| crystal | case | theory | remark | Bader charge of C (ground state) [e] | Bader charge of C (with the core hole, counting its charge) [e] | adsorbate's gain of Bader electrons with the core hole (which overstates the charge transfer) | range of the initial-state C 1s shifts over the like atoms (highest less lowest) [eV] |
|---|---|---|---|---|---|---|---|
| clean m-HfO₂(001) | C atom (in C6H16NSi; bonded to H, N and 2 C; one of 2 alike) of reacted SiH3(NiPr2) (split into C6H16NSi (on Hf and O) and H (on Hf)), 0.95 nm⁻² coverage | r2SCAN on r2SCAN+rVV10 geometries | the surface is metastable, as it has a lower form; other products may be lower | 0.45 | -0.72 | 0.10 | 0.06 |